Calculated properties

adsorbed H atom on the Si-terminated TaSi2(10-12) surface precovered with 7.9 Br atoms/nm², simulation cell of 1.53 nm² in the surface plane
functional: optB88-vdW//rev-vdW-DF2
remark: the same calculation in rev-vdW-DF2 missed its lab check on clean surfaces; the surface itself rearranges; the layer has a lower arrangement that the search missed; may include a further rebuilding of the surface
formation energy w.r.t. H2 gas: -0.18 eV
adsorption energy penalty vs. the clean surface (positive = weaker binding): 0.15 eV

CHCCHCCHC on Rh(100)
functional: RPBE//rev-vdW-DF2
remark: the same calculation in rev-vdW-DF2 missed its lab check
energy of formation from CH4(g) and H2(g): 7.77 eV

oxygen vacancy near the a-La2O3/a-HfO2 interface, depth 5.7 Å in a-La2O3 from interface 1, site with 4 La bonds, Fermi level at the a-La2O3 valence-band maximum, referenced to O2 molecules
functional: HISS
remark: one site in one model; not converged with the cell's size; not checked against measurements
E_form(q = -1): 11.11 eV

SiBrI2 adsorbed on the Si-terminated HfSi(210) surface (b < c < a)
functional: rev-vdW-DF2
remark: this method missed its lab check; some starts fell apart, so it may be short-lived
E_form using HBr, SiH4, HI and H2 gases as references: -4.66 eV

interstitial O near the interface of Hf0.5Zr0.5O2/SiO2 on Si(001), 0.1 Å into the amorphous Hf0.5Zr0.5O2 from interface 2, the first interface of SiO2 with Hf0.5Zr0.5O2, bonded to 1 Si + 2 Zr at charge 0, bonded to 1 Si + 2 Zr at charge -2, Fermi level at the VBM of Si, against O2 molecules
functional: HISS
remark: one site in one model; the defect moves or rebonds away from this site; its depth differs with its charge; not checked against measurements
E_form(q = -2): -1.76 eV

vacant As site close to the coherent, pseudomorphic In0.5Al0.5As/In0.5Ga0.5As(001) interface, 9.5 Å into the In0.5Ga0.5As from interface 2, at a site bonded to 2 Ga + 2 In, Fermi level at the VBM of In0.5Ga0.5As, against grey As
functional: HISS
remark: one site in one model; the defect moves or rebonds away from this site; not converged with the cell's size; not checked against measurements
E_form(q = -3): 6.80 eV

Al(C2H5)Cp adsorbed on Al/Ru-terminated RuAl(110)
functional: r2SCAN+rVV10//rev-vdW-DF2
remark: the same calculation in rev-vdW-DF2 missed its lab check; an adsorbate's ring lies on the surface, and has nearly left its metal; some starts fell apart, so it may be short-lived; the slab's lower magnetic state isn't used
ΔEf (vs. Al(s), CH4(g), H2(g)): 5.03 eV

near-interface H interstitial at Si3N4 on GaN(1-100), 0.8 Å into the amorphous Si3N4 from interface 2, bonded to 1 N at charge +1, bonded to 1 Ga + 1 Si at charge -1, Fermi level at the VBM of GaN, against H2 molecules
functional: HISS
remark: one site in one model; not checked against measurements
E_form(q = +1): -3.11 eV
E_form(q = 0): 2.34 eV
E_form(q = -1): 4.61 eV

HCOO adsorbed on Ir(111) precovered with 2.5 Me-amd per nm², 1.61 nm² cell, Me-amd: N,N'-dimethylacetamidinate
functional: r2SCAN+rVV10//rev-vdW-DF2
remark: the same calculation in rev-vdW-DF2 missed its lab check on clean surfaces
ΔEf (vs. H2O(g), CH4(g), H2(g)): 1.15 eV

interstitial O near the interface of amorphous Al2O3 on bixbyite In2O3(001), 0.0 Å into the amorphous Al2O3 from interface 2, bonded to 2 Al + 1 O at charge +2, bonded to 4 In at charge -2, Fermi level at the VBM of bixbyite In2O3, against O2 molecules
functional: HSE
remark: one site in one model; not checked against measurements
E_form(q = +1): 0.24 eV
E_form(q = 0): 1.30 eV

near-interface potassium interstitial in SiO2/Si(001) model 2, 0.4 Å into the amorphous SiO2 from interface 1, bonded to 6 O at charge +1, Fermi level at the VBM of Si, against bcc K
functional: r²SCAN
remark: one site in one model; not checked against measurements
E_form(q = +1): -2.04 eV

interstitial H near the Si3N4/Al0.25Ga0.75N interfaces on both polar faces, 2.0 Å into the amorphous Si3N4 from interface 2, the N face, (000-1), of Al0.25Ga0.75N against Si3N4, bonded to 1 N at charge +1, bonded to 1 N at charge -1, Fermi level at the VBM of Al0.25Ga0.75N, against H2 molecules
functional: r²SCAN
remark: one site in one model; the defect moves or rebonds away from this site; the H stays a proton, with its electrons on the stack's own atoms; not checked against measurements
E_form(q = 0): 0.04 eV

near-interfacial V_Si center in a Si2N2O-on-Si(001) stack, distance to interface 1: 3.5 Å, within Si, site coordination: 4 Si, Fermi level: Si VBM, reference phase: Si
functional: r²SCAN
remark: one site in one model; not checked against measurements
E_form(q = -2): 5.43 eV
E_form(q = -3): 6.57 eV

O interstitial in low-density amorphous InGaZnO4 (5.53 g/cm³), site where the defect resides as a peroxide in charge state 0, first O coordinated by In (2.29, 2.29 Å), second O by In (2.12, 2.22, 2.31 Å), Fermi level at the conduction band minimum, relative to ½O2
functional: HSE
remark: a learned potential made the glass; not checked against measurements, and a related check on crystals missed; one site in one model; a lower form exists
E_form, charge state -2: -1.17 eV

V_OH defect (one H inside an O vacancy) in a-In-W-Zn-O with In:W:Zn = 3:1:2, site-averaged, Fermi level at the conduction band minimum (n-type limit), ½O2 and ½H2 references
functional: DD-PBE0
remark: a learned potential made the glass; not checked against measurements; single trapped electrons weren't searched, and may be lower in hybrids; at some sites another trap is over 1 eV lower
E_form, charge state -1: 3.31 eV

missing C atom near the SiO2/4H-SiC(11-20) interface, 6.9 Å into the 4H-SiC from interface 1, at a site bonded to 4 Si, Fermi level at the VBM of 4H-SiC, against graphite
functional: HISS
remark: one site in one model; not checked against measurements
E_form(q = +2): 1.39 eV
E_form(q = +1): 3.31 eV
E_form(q = 0): 5.30 eV
E_form(q = -1): 8.52 eV
E_form(q = -2): 11.56 eV

CH2 adsorbed on Si-terminated NbSi2(10-12) precovered with 7.8 CH3 per nm², 1.53 nm² cell
functional: optB88-vdW//rev-vdW-DF2
remark: the same calculation in rev-vdW-DF2 missed its lab check on clean surfaces; the surface itself rearranges; an adsorbed state may be short-lived; may include a further rebuilding of the surface
energy of formation from CH4(g) and H2(g): 1.09 eV
adsorption energy penalty vs. the clean surface (positive = weaker binding): 0.63 eV

an O vacancy near the interface of Al2SiO5 on GaN(0001), 4.0 Å into the amorphous Al2SiO5 from interface 1, the Ga face, (0001), of GaN against Al2SiO5, at a site bonded to 2 Al + 1 Si, Fermi level at the VBM of GaN, against O2 molecules
functional: r²SCAN
remark: one site in one model; a nearby site is lower; a lower state of another sort isn't counted; not checked against measurements
E_form(q = 0): 6.18 eV

N(CH3)2/Al3Ta(110) (Al-terminated, Al precoverage 17.2 nm⁻²), simulation cell of 1.4 nm² in the surface plane
functional: rev-vdW-DF2
remark: this method missed its lab check on clean surfaces
ΔEf (vs. CH4(g), NH3(g), H2(g)): 0.66 eV
adsorption energy penalty vs. the clean surface (positive = weaker binding): 0.05 eV

a Si vacancy near the interface of HfO2 on Si(001), 1.6 Å into the Si from interface 2, the lower (001) face of Si against HfO2, at a site bonded to 4 Si, Fermi level at the VBM of Si, against Si
functional: HISS
remark: one site in one model; includes a wider rearrangement of the stack; not checked against measurements
E_form(q = -2): 5.06 eV

atomic N adsorbed on Mo(321) precovered with 14.4 NH per nm², 1.11 nm² cell
functional: rev-vdW-DF2
remark: this method missed its lab check on clean surfaces; the layer rearranges into a higher form than its reference, and a lower one may exist; the search may have missed a lower arrangement of the layer
energy of formation from NH3(g) and H2(g): -0.18 eV
adsorption energy penalty vs. the clean surface (positive = weaker binding): 0.67 eV

a Ge vacancy near the interface of SiO2 on relaxed Si0.25Ge0.75(001), 9.0 Å into the Si0.25Ge0.75 from interface 2, at a site bonded to 3 Ge + 1 Si, Fermi level at the VBM of Si0.25Ge0.75, against Ge
functional: HISS
remark: one site in one model; a nearby site is lower; a lower state of another sort isn't counted; not checked against measurements
E_form(q = 0): 4.19 eV
E_form(q = -1): 4.50 eV

atomic H on the (110) facet of CoAl terminated by both Al and Co, precovered with 3.3 N(CH3)2 per square nanometre, simulation cell of 0.91 nm² in the surface plane
functional: r2SCAN+rVV10//rev-vdW-DF2
remark: the same calculation in rev-vdW-DF2 missed its lab check on clean surfaces; the slab's lower magnetic state isn't used
formation energy w.r.t. H2 gas: -0.90 eV
adsorption energy penalty vs. the clean surface (positive = weaker binding): -0.05 eV

interstitial H near the interface of amorphous Al2O3 on ZnO(11-20), 0.8 Å into the ZnO from interface 1, bonded to 1 O at charge +1, bonded to 2 Zn at charge -1, Fermi level at the VBM of ZnO, against H2 molecules
functional: r²SCAN
remark: one site in one model; not checked against measurements
E_form(q = 0): 2.62 eV
E_form(q = -1): 3.09 eV